Simulation summary

SrHfO3 (Pnma); r²SCAN; vibrational free energy at 50 K 55 meV per atom; vibrational free energy at 100 K 53 meV per atom; vibrational free energy at 200 K 41 meV per atom; vibrational free energy at 298 K 20 meV per atom; vibrational free energy at 600 K -81 meV per atom; vibrational free energy at 1000 K -272 meV per atom
BaZn2(AsO4)2 (R-3); r²SCAN; vibrational free energy at 50 K 66 meV per atom; vibrational free energy at 100 K 64 meV per atom; vibrational free energy at 200 K 53 meV per atom; vibrational free energy at 298 K 34 meV per atom; vibrational free energy at 600 K -60 meV per atom; vibrational free energy at 1000 K -239 meV per atom
Na2PtO3 (Fddd); r²SCAN; vibrational free energy at 50 K 63 meV per atom; vibrational free energy at 100 K 62 meV per atom; vibrational free energy at 200 K 54 meV per atom; vibrational free energy at 298 K 38 meV per atom; vibrational free energy at 600 K -47 meV per atom; vibrational free energy at 1000 K -216 meV per atom
α-lanthanum disulphide (P21/c); r²SCAN; vibrational free energy at 50 K 34 meV per atom; vibrational free energy at 100 K 31 meV per atom; vibrational free energy at 200 K 13 meV per atom; vibrational free energy at 298 K -15 meV per atom; vibrational free energy at 600 K -143 meV per atom; vibrational free energy at 1000 K -372 meV per atom
AgAuGa2Te4 (I-4); r²SCAN+rVV10; vibrational free energy at 50 K 19 meV per atom; vibrational free energy at 100 K 11 meV per atom; vibrational free energy at 200 K -19 meV per atom; vibrational free energy at 298 K -61 meV per atom; vibrational free energy at 600 K -233 meV per atom; vibrational free energy at 1000 K -522 meV per atom
Li3VO4·6H2O (R3); r²SCAN; vibrational free energy at 50 K 184 meV per atom; vibrational free energy at 100 K 183 meV per atom; vibrational free energy at 200 K 177 meV per atom; vibrational free energy at 298 K 167 meV per atom; vibrational free energy at 600 K 112 meV per atom; vibrational free energy at 1000 K -2 meV per atom
Cu3AsS4 (P-43m); r²SCAN; vibrational free energy at 50 K 35 meV per atom; vibrational free energy at 100 K 32 meV per atom; vibrational free energy at 200 K 14 meV per atom; vibrational free energy at 298 K -14 meV per atom; vibrational free energy at 600 K -141 meV per atom; vibrational free energy at 1000 K -369 meV per atom
Mg2InTaO6 (R3); r²SCAN; vibrational free energy at 50 K 69 meV per atom; vibrational free energy at 100 K 68 meV per atom; vibrational free energy at 200 K 61 meV per atom; vibrational free energy at 298 K 46 meV per atom; vibrational free energy at 600 K -34 meV per atom; vibrational free energy at 1000 K -195 meV per atom
Na3Co(CO3)2Cl (Fd-3); r²SCAN+U; vibrational free energy at 50 K 85 meV per atom; vibrational free energy at 100 K 83 meV per atom; vibrational free energy at 200 K 73 meV per atom; vibrational free energy at 298 K 55 meV per atom; vibrational free energy at 600 K -34 meV per atom; vibrational free energy at 1000 K -203 meV per atom
BaEu2PtO5 (P-4b2); r²SCAN; vibrational free energy at 50 K 46 meV per atom; vibrational free energy at 100 K 43 meV per atom; vibrational free energy at 200 K 28 meV per atom; vibrational free energy at 298 K 3 meV per atom; vibrational free energy at 600 K -113 meV per atom; vibrational free energy at 1000 K -323 meV per atom
CsAuC2 (P4/mmm); r²SCAN; vibrational free energy at 50 K 65 meV per atom; vibrational free energy at 100 K 57 meV per atom; vibrational free energy at 200 K 31 meV per atom; vibrational free energy at 298 K -3 meV per atom; vibrational free energy at 600 K -146 meV per atom; vibrational free energy at 1000 K -389 meV per atom
KMoO2(AsO4) (Pnma); r²SCAN; vibrational free energy at 50 K 71 meV per atom; vibrational free energy at 100 K 69 meV per atom; vibrational free energy at 200 K 59 meV per atom; vibrational free energy at 298 K 40 meV per atom; vibrational free energy at 600 K -50 meV per atom; vibrational free energy at 1000 K -225 meV per atom